Simulation summary

| Crystal | System | Functional | Remark | Result |
|---|---|---|---|---|
| α-cristobalite SiO2(101) terminated by 4.9 non-geminal single silanol groups per nm² | reaction O-Zr(NMe2)3* + OH → O-Zr(NMe2)2(NMeCH2)* + H2O (hydrogen abstraction by a radical; following O-H* + Zr(NMe2)4 → O-Zr(NMe2)3* + HNMe2; the grafted Zr is bonded to one O and one OH of the surface), A = 1.63 nm² per surface cell | rev-vdW-DF2//r2SCAN+rVV10 | not checked against measurements; no saddle was found; the starting surface has a lower form | overall energy barrier including desorption (largest rise from any state to a later one) 0.19 eV |
| out-diffusion of B toward the Si/Ti-terminated C54 TiSi2(131) surface | axes a < b < c, 1.4 B atoms/nm², from its most stable site 2.15 to 4.3 Å deep to that up to 2.15 Å deep | rev-vdW-DF2 | not checked against measurements; the saddle leads to a state with a displaced host atom | overall barrier height excluding zero-point energy 0.62 eV; zero-point energy correction to the barrier -0.04 eV; ν_0(300 °C) 9.2e+12 s⁻¹ |
| hydroxylated m-HfO2(-111) slab carrying 2.3 terminal OH and 2.3 bridging OH groups per square nanometre | reaction O-H* + O-SiH2(NEt2)* → (O)2SiH2* + HNEt2 (later ligand exchange; following O-H* + SiH2(NEt2)2 → O-SiH2(NEt2)* + HNEt2; the grafted Si is bonded to one O of the surface), in-plane supercell area of 1.31 nm² | HSE06-D3(BJ)//r2SCAN+rVV10 | r2SCAN+rVV10 missed its lab check on barriers; other bonds change too; the path ends above the lowest product, and the step's own rise may be far lower | overall energy barrier including desorption (largest rise from any state to a subsequent one) 1.30 eV |
| fluorinated α-Al2O3(0001) (5.1 nm⁻² terminal F, 5.1 nm⁻² bridging F) | etch step *AlF2 + *O + HF(g) + HF(g) → *AlF2-F + *O-H + HF(g) (HF splitting its H-F bond over AlF2 and O, with a second HF as the proton's relay), simulation cell of 1.37 nm² | RPBE//r2SCAN+rVV10 | not checked against measurements; a barrierless path may exist; a better way to the gas may need less; a higher saddle may lie on the way; other bonds change too; the molecule first splits at other atoms; the saddle covers only a later part of the step | overall energy barrier (largest increase from any state to a subsequent one, including desorption) 0.80 eV |
| B out-diffusion at the Mo(100) surface | 1.3 at./nm² of B, subsurface-to-surface migration between the most stable sites, starting depth up to 2.15 Å | r2SCAN+rVV10 on rescaled rev-vdW-DF2 geometries | not checked against measurements; a host atom moved far off its site; metastable, as a structure with a displaced host atom lies lower; the saddle leads to a state with a displaced host atom | overall barrier height excluding zero-point energy 0.57 eV |
| GaN(10-10) passivated with NH2 on Ga and H on N, one on each top-layer atom | reaction N-H* + Ga(NMe2)3 → N-Ga(NMe2)2* + HNMe2 (first ligand exchange), A = 0.99 nm² per surface cell | rev-vdW-DF2//r2SCAN+rVV10 | r2SCAN+rVV10 missed its lab check on barriers; the path ends above the lowest product, and the step's own rise may be far lower | overall energy barrier including desorption (largest rise from any state to a later one) 1.65 eV |
| (01-12) facet of InF3 | ligand transfer F* + BCl3 → Cl* + BFCl2, which hands Cl to a top In atom (originally bonded to 6 F; already with 2 Cl in place of as many F), surface area of 1.17 nm² per cell | RPBE//r2SCAN+rVV10 | r2SCAN+rVV10 missed its lab check on barriers; other bonds change too; the product has a lower form; the saddle may be that of another motion | overall barrier including desorption (largest rise from any state to a later one) 0.90 eV |
| outward N diffusion at PtSi(011) (Si-terminated) | b < a < c, 1.3 × 10¹⁴ cm⁻² N, initial state the most stable site at 2.37–4.73 Å, final state the most stable site up to 2.37 Å deep | RPBE on rescaled rev-vdW-DF2 geometries | not checked against measurements | overall barrier height excluding zero-point energy 0.89 eV |
| LaF3(0001) | ligand transfer F* + HBr → Br* + HF, which hands Br to a top La atom (originally bonded to 9 F), 1.33 nm² cell | RPBE//r2SCAN+rVV10 | r2SCAN+rVV10 missed its lab check on barriers; a lower path may exist; a more strongly bound state lies off this path | overall barrier including desorption (largest rise from any state to a later one) 0.19 eV |
| (100) facet of HfF4 | ligand transfer F* + Ti(NMe2)4 → NMe2* + TiF(NMe2)3, which hands NMe2 to a top Hf atom (originally bonded to 6 F), surface area of 1.52 nm² per cell | ωB97M-V//r2SCAN+rVV10 | r2SCAN+rVV10 missed its lab check on barriers; a higher saddle may lie on the way; a lower path may exist; a more strongly bound state lies off this path | overall barrier including desorption (largest rise from any state to a later one) 1.50 eV |
| inward diffusion of Cl at γ-TiAl(110) terminated by Al | indices of the four-atom cell, 1.5 Cl atoms/nm², from its most stable site up to 2.15 Å deep to that 2.15 to 5 Å deep | rev-vdW-DF2 | not checked against measurements; metastable, as a structure with a displaced host atom lies lower; a lower minimum on the outer side makes the barrier from there higher; the saddle leads to a state with a displaced host atom | overall barrier height excluding zero-point energy 1.97 eV; zero-point energy correction to the barrier -0.03 eV; ν_0(300 °C) 9.9e+12 s⁻¹ |